First-principles data

With DFT-r2SCAN, we obtain for the tetragonal TaW(001) surface in P4/nmm a work function of 4.13 eV. Calculations on cubic La$_{6}$MgIn in Fm$\bar{3}$m with DFT-r2SCAN yield a net moment of 0.00 μB per atom. With DFT-r2SCAN, we obtain for Na4Zn3V3O12Cl in P-43n a bulk modulus of 43 GPa. With DFT-r2SCAN, we obtain for tetragonal BaZnGe$_{3}$ in I4mm a density of 6.19 g/cm³, an energy above competing phases of 66 meV/atom, a cohesive energy of 3.38 eV/atom and a states at Fermi level of 0.31 per eV per atom. Calculations on trigonal Ti$_{2}$Ru$_{3}$Ge in P$\bar{3}$m1 with DFT-r2SCAN yield a calculated least direct gap of 0.76 eV. Calculations on rhombohedral TlYS$_{2}$ in R$\bar{3}$m (carriers: holes) with a thermal average over PBEsol's bands (fitted to HSE06's) yield a holes' conductivity mass on HSE06's bands of 0.355 mₑ. With r2SCAN, for the best-conducting or the mean polarisation, we obtain for cubic PaMn$_{2}$ in Fd$\bar{3}$m (remark: above a zero of ε1 at 0.40 eV that is too damped to count) an energy of the lowest plasmon for the best-conducting or the mean polarisation of 11.57 eV. Calculations on Be6GeO8 in P-42m with DFT-r2SCAN yield a shear modulus of 126 GPa and a Young's modulus of 310 GPa.